Computed values

Task: estimate the RPBE on rescaled rev-vdW-DF2 geometries result for a layer of atomic F on the Al-terminated θ-CuAl2(001) surface (5.5 F atoms/nm²) (remark: the same calculation in rev-vdW-DF2 missed its lab check on pure metals).
Answer: mean adsorption energy per F atom (F taken from gaseous HF minus ½ H2, negative if exothermic) -1.53 eV